DFT results

hexagonal lanthanum oxide, Zr(La)-V(O) complex, charge 0, spin 1/2, on the O site with 4 La at a mean 2.39 Å, about Cs symmetry, nucleus: La with 7 O at 2.37 to 2.88 Å, 3.62 Å from the atom with the most spin, mean of 2 alike by r²SCAN on HSE06 geometries (remark: hardly checked against measurements for such a metal; this charge is never the stable one; the orbital term is left out, and may be large; the isotropic part lacks core polarization) → isotropic hyperfine constant a_iso of ¹³⁹La -14.3 MHz, lanthanum-139 axial hyperfine parameter b (with A∥ = a + 2b) 2.46 MHz